Calculated properties

According to HSE06, bismuth tantalum oxide (Bi<sub>7</sub>Ta<sub>3</sub>O<sub>18</sub>) (#12) has a theoretical bandgap energy of 3.5 eV. According to r²SCAN+rVV10, YAgCs<sub>2</sub>Br<sub>4</sub>Cl<sub>2</sub> (#139) has a formation enthalpy of -2.0 eV/atom. According to r²SCAN, a (110)-oriented surface of molybdenum iron germanide (MoFeGe) (#216) (ISPIN = 1) has a surface energy per unit area of 2.7 J/m^2. At the an optimally tuned hybrid (PBE-based) level, Al<sub>2</sub>CuPN<sub>4</sub> (#121) shows a tuned short-range Fock exchange fraction α of 24.6 % and a second central moment of the Wannier function used in the tuning procedure of 3.29 Å². According to r²SCAN+rVV10, Cd3TeSe2 (I-4m2) has a B<sub>0</sub> of 50 GPa. According to HSE06, Li6O2Te (Fmmm) (no spin) has a theoretical bandgap energy of 2.9 eV. At the r²SCAN+rVV10 level, a (11-20)-oriented surface of TaN<sub>2</sub>H<sub>2</sub> (#160) shows a surface energy per unit area of 2.0 J/m^2. According to r²SCAN+rVV10, niobium vanadium oxide (NbV<sub>3</sub>O<sub>10</sub>) (#115) has a theoretical bandgap energy of 1.5 eV. According to r²SCAN, hafnium lead boride (HfPbB) (#164) has an average volume per atom of 18 Å3/atom. According to r²SCAN, Ta10C9 (C2/m) has a crystallographic density D<sub>x</sub> of 14.49 g/cm3, an energy above the convex hull of competing phases of 20 meV/atom, an E<sub>coh</sub> per atom of 8.48 eV/atom and a DOS at the Fermi level of 0.29 per eV per atom. According to r²SCAN, CsZr6C4Sb3 (R-3m) has an E<sub>surf</sub> for the lowest-energy termination of the most easily formed face of 0.12 J/m^2 and a WF of the most easily formed facet in its most stable termination of 1.73 eV. According to r²SCAN, a (0001)-oriented surface of barium strontium vanadium oxide (Ba<sub>6</sub>Sr<sub>4</sub>V<sub>6</sub>O<sub>25</sub>) (#143) (remark: may be polar) has a surface energy per unit area of 0.5 J/m^2. According to PBEsol, a (010)-oriented surface of NiN<sub>2</sub>O<sub>6</sub> (#2) has a surface energy per unit area of 0.1 J/m^2. According to r²SCAN, Pd5IrTe4 (C2) has an average volume per atom of 21 Å3/atom. According to r²SCAN, intermetallic Ta<sub>2</sub>Co<sub>5</sub>Ni (#38) has an energy above the convex hull of competing phases of 10 meV/atom and a DOS at the Fermi level of 0.34 per eV per atom. At the r²SCAN level, ZrTi3Si4 (Pmmn) shows a magnetic moment per atom of 0.0 Bohr magnetons per atom.